At the DFT (r2SCAN) level, Ba$_3$HfSn$_2$O$_9$ (P$\bar{3}$m1) shows a mean phonon frequency (Ba) of 108 cm-1, a mean phonon frequency (Hf) of 169 cm-1, a mean phonon frequency (Sn) of 221 cm-1 and a mean phonon frequency (O) of 385 cm-1.